Compound  Symmetry  Method  Density [g/cm³]  Energy above competing phases [meV/atom]  Cohesive energy [eV/atom]
Li₂Ca₄Si₄O₁₃  P-1, no. 2  r²SCAN  2.90  4  6.06